DFT results

The point defect V(Ir)^{0} (11-fold site) in ScIr6Si4 in P-6m2, hexagonal (33 atoms/cell) was studied in HSEsol, where its density of states within about 0.4 eV of the Fermi level equals 0.232 states/eV per atom.